DFT results

r²SCAN+rVV10 predicts that α-CaF2(111)/orthorhombic GeSe(100) has a work of separation of 0.274 J/m², a shortest distance across of 2.80 Å and an interface dipole of -0.250 eV.